## PtCrO4 (Cmmm)
hybrid DFT (HSE06) results
calculated smallest direct gap: 0.47 eV